Calculated properties

DFT (r2SCAN) predicts that an O atom (bonded to 2 Ga and 1 Zn; 2.89 Å from the defect) at an O vacancy (charge 0; the missing O was bonded to 3 Ga; nearest metals Ga at 1.5 Å, Ga at 1.7 Å, Ga at 2.5 Å, Ga at 3.3 Å and Ga at 3.5 Å) in amorphous In-Ga-Zn oxide (In:Ga:Zn = 1:4:1) (remark: such values missed their lab check; a learned potential made the glass) has a quadrupole coupling C_Q of ¹⁷O of 4.14 MHz and a field-gradient asymmetry η of 0.48.

LAK on r2SCAN geometries predicts that an O atom (bonded to 2 In and 1 Ga; 2.87 Å from the defect) (the lower in coupling of 2 such) at interstitial H (charge -1; as H on metal; nearest metals Ga at 1.6 Å, In at 2.1 Å, In at 2.6 Å, In at 3.2 Å and In at 3.5 Å) in amorphous In-Ga mixed oxide with a molar In-to-Ga ratio of 2:1 (remark: such values missed their lab check; a learned potential made the glass; usually not the lowest form at this charge) has a quadrupole coupling C_Q of ¹⁷O of 4.15 MHz.

DFT (r2SCAN) predicts that an O atom (bonded to 1 In, 1 Ga and 2 Zn; 3.82 Å from the defect) at an O vacancy holding one H (charge -1; as H on metal; the missing O was bonded to 1 In, 1 Ga and 1 Zn; nearest metals Zn at 1.5 Å, Ga at 1.8 Å, In at 2.0 Å, Ga at 2.7 Å and Zn at 3.5 Å) in a-InGaZnO (In:Ga:Zn = 2:1:1) (remark: such values missed their lab check; a learned potential made the glass; the structure isn't a minimum in HSE06; it may ionize in a larger cell; metals trap two of the electrons, and in HSE06 such forms are almost never as stable as charge +1) has a quadrupole coupling C_Q of ¹⁷O of 4.10 MHz and a field-gradient asymmetry η of 0.85.

HSE06 on r2SCAN geometries gives an O atom (bonded to 2 In and 2 Zn at 1.99 to 2.29 Å) in amorphous In-Zn oxide (In:Zn = 1:3) (defect-free, quenched sample 7) (remark: such values missed their lab check; a learned potential made the glass) a quadrupole coupling C_Q of ¹⁷O of 2.80 MHz.

HSE06 on r2SCAN geometries gives an O atom (bonded to 1 Ga and 2 Zn at 1.83 to 1.93 Å) in a-InGaZnO (In:Ga:Zn = 2:3:1) (quenched structure 4, no defects) (remark: such values missed their lab check; a learned potential made the glass) a quadrupole coupling C_Q of ¹⁷O of 5.51 MHz.

LAK on r2SCAN geometries gives an O atom (bonded to 3 Ga; 3.17 Å from the defect) at an O vacancy holding one H (charge -1; as H on metal; the missing O was bonded to 3 Ga; nearest metals Ga at 1.9 Å, Ga at 2.1 Å, Ga at 2.2 Å, Ga at 3.2 Å and Ga at 3.3 Å) in amorphous In-Ga mixed oxide with a molar In-to-Ga ratio of 1:5 (remark: such values missed their lab check; a learned potential made the glass; metals trap two of the electrons, and in HSE06 such forms are almost never as stable as charge +1) a quadrupole coupling C_Q of ¹⁷O of 5.12 MHz.

DFT (r2SCAN) gives an O atom (bonded to 2 Ga and 1 Zn; 2.72 Å from the defect) at interstitial H (charge +1; as a hydroxyl; nearest metals Ga at 2.5 Å, Ga at 2.6 Å, Ga at 2.7 Å, Zn at 2.9 Å and Ga at 2.9 Å) in amorphous Ga-Zn mixed oxide with a molar Ga-to-Zn ratio of 2:1 (remark: such values missed their lab check; a learned potential made the glass; includes a lasting rearrangement of the glass) a quadrupole coupling C_Q of ¹⁷O of 5.54 MHz and a field-gradient asymmetry η of 0.39.

DFT (r2SCAN) predicts that an O atom (bonded to 2 In, 1 Ga and 1 Zn at 1.88 to 2.40 Å) in a-InGaZnO (In:Ga:Zn = 2:1:3) (quenched structure 7, no defects) (remark: such values missed their lab check; a learned potential made the glass; the sign means little, as η is near 1) has a quadrupole coupling C_Q of ¹⁷O of 3.48 MHz and a field-gradient asymmetry η of 0.92.

HSE06 on r2SCAN geometries gives an O atom (bonded to 4 In; 2.69 Å from the defect) at an O vacancy holding one H (charge +1; as H on metal; the missing O was bonded to 4 In; nearest metals In at 2.0 Å, In at 2.1 Å, In at 2.2 Å, In at 2.9 Å and In at 3.5 Å) in non-crystalline In2O3 (remark: such values missed their lab check; a learned potential made the glass) a quadrupole coupling C_Q of ¹⁷O of 3.19 MHz.

HSE06 on r2SCAN geometries predicts that an O atom (bonded to 4 Zn; 3.88 Å from the defect) at an O vacancy holding one H (charge -1; as H on metal; the missing O was bonded to 1 Ga and 2 Zn; nearest metals Ga at 1.8 Å, Zn at 1.9 Å, Zn at 2.5 Å, Ga at 2.9 Å and Zn at 3.4 Å) in a-InGaZnO (In:Ga:Zn = 1:3:6) (remark: such values missed their lab check; a learned potential made the glass; it may ionize in a larger cell; metals trap two of the electrons, and in HSE06 such forms are almost never as stable as charge +1) has a quadrupole coupling C_Q of ¹⁷O of 2.41 MHz.

DFT (r2SCAN) gives an O atom (bonded to 3 In and 1 Ga at 1.87 to 2.35 Å) in amorphous In-Ga mixed oxide with a molar In-to-Ga ratio of 1:1 (quenched structure 5, no defects) (remark: such values missed their lab check; a learned potential made the glass) a quadrupole coupling C_Q of ¹⁷O of -2.04 MHz and a field-gradient asymmetry η of 0.74.

LAK on r2SCAN geometries gives an O atom (bonded to 2 In and 1 Ga; 2.72 Å from the defect) at an O vacancy with one H 2.8 Å away (charge -1; as H on metal; the missing O was bonded to 3 In and 1 Ga; the metals nearest to the vacant site are Ga at 1.4 Å, In at 2.0 Å, In at 2.5 Å, In at 3.6 Å and Ga at 3.9 Å) in a-InGaZnO (In:Ga:Zn = 3:1:1) (remark: such values missed their lab check; a learned potential made the glass; metals trap two of the electrons, and in HSE06 such forms are almost never as stable as charge +1) a quadrupole coupling C_Q of ¹⁷O of 3.53 MHz.